First-principles data

Calculations on Ru [P63/mmc, no. 194] (uniaxial deformation normal to the (10-10) planes, Poisson effect suppressed) with DFT-r2SCAN (remark: past the first instability in r2SCAN) yield a distance between the Ru-Ru neighbours that the load stretches most (at 15% tensile strain) of 3.014 Å, a distance between the Ru-Ru neighbours that the load stretches most (at 18% tensile strain) of 3.076 Å, a distance between the Ru-Ru neighbours that the load stretches most (at 19.4% tensile strain) of 3.107 Å, a distance between the Ru-Ru neighbours that the load stretches most (at 21% tensile strain) of 3.140 Å and a distance between the Ru-Ru neighbours that the load stretches most (at 24% tensile strain) of 3.203 Å.